DFT results

Within the Bethe-Salpeter equation (on r²SCAN's bands), Ti4Cs4Ge3O16 (R3m, No. 160) (gap: G0W0) is found to have a binding energy of the lowest singlet exciton by the Bethe-Salpeter equation of 1.651 eV, a separation of the lowest singlet from the first that isn't dark of 80 meV and a height of the lowest singlet exciton above the lowest triplet of 75.5 meV. Within r²SCAN+rVV10, InTeBr (Pnnm) is found to have an electron effective mass of 0.25 m_e. Within r²SCAN, Sb2O6Te (P21, No. 4) is found to have a volume of 15.1 Å³/atom. osmium oxide tetrafluoride (P212121, No. 19) was studied in HSE06, where its theoretical least direct gap equals 2.51 eV. Within HSE06, LuLiTe2 (R-3m, No. 166) is found to have a theoretical least direct gap of 3.16 eV. Within r²SCAN, RuSbAs (P21/c, No. 14) is found to have a density of 8.62 g/cm³, an energy above competing phases of 20 meV/atom and a cohesive energy of 4.25 eV/atom. Measurements on RuSbAs (loellingite, Pnnm) find a density of 8.45 g/cm³ (298 K). Within r²SCAN, YLi9 (R-3m, No. 166) is found to have a density of 1.08 g/cm³, an energy above competing phases of 59 meV/atom, a cohesive energy of 1.77 eV/atom and a states at Fermi level of 0.54 per eV per atom. Within r²SCAN+rVV10, tetragonal TlInSe2 (I4/mcm) is found to have a magnetic moment of 0.00 μB/atom. Within r²SCAN, for one domain at 0 K, cadmium iodate (P21, No. 4) is found to have a size of the longitudinal piezoelectric coefficient d along c of 0.0 pC/N. Within PBEsol, from the optical spectrum, InPd4RhSe (P4/mmm, No. 123) (wavelength: 633, thickness: 10) is found to have a plasma energy of the free electrons of 2.38 eV. calcium magnesium silicide (Pnma, No. 62) was studied in r²SCAN with independent particles and r²SCAN's gap, where absorption reaches 1 per μm (remark: by direct transitions alone, 0.84 eV above the indirect gap), where its photon energy at which absorption reaches 1 per μm equals 0.99 eV. Within r²SCAN, NiLaP (P63/mmc, No. 194) is found to have a volume of 19.2 Å³/atom.